Calculated properties

Q: What does r²SCAN give for monoclinic Cr2Cu5Ga3 intermetallic (P21/m)?
A: The volume per atom is 13 Å³ per atom.

Task: estimate the r²SCAN result for CuSc2O4 (C2/c).
Answer: volume per atom 12 Å³ per atom

Q: What does r²SCAN give for Nb4VTe4 (Cm)?
A: The volume per atom is 24 Å³ per atom.

Q: What does r²SCAN+U give for monoclinic ZrV2O6 (zirconium vanadium oxide) (P21/c)?
A: The volume per atom is 10 Å³ per atom.